{"compound": "post-reactive complex for IrH3F3 + AlH3 → IrH4F2 + AlH2F (ligand exchange, gas phase)", "system": "spin multiplicity 4", "method": "ωB97X-D3(BJ)", "F–Al bond length for the shorter additional bond between the two reactants [Å]": 1.79, "F–Al Mayer bond order (shorter extra bond linking the reactants)": 0.69, "F–Al bond length for the longer additional bond between the two reactants [Å]": 1.80, "F–Al Mayer bond order (longer extra bond linking the reactants)": 0.68, "Hirshfeld fragment charge (first reactant) [e]": -0.37, "sum of atomic spin populations over the first reactant": 1.83}
{"compound": "post-reactive complex for PtHF5 + AlH3 → PtH2F4 + AlH2F (ligand exchange, gas phase)", "system": "on the triplet surface", "method": "ωB97X-D3(BJ)", "length of the additional F-Al bond between the two reactants [Å]": 1.74, "F–H bond length for the shorter additional bond between the two reactants [Å]": 1.04, "F–H Mayer bond order (shorter extra bond linking the reactants)": 0.67, "F–H bond length for the longer additional bond between the two reactants [Å]": 1.30, "F–H Mayer bond order (longer extra bond linking the reactants)": 0.30, "Hirshfeld fragment charge (first reactant) [e]": -0.56}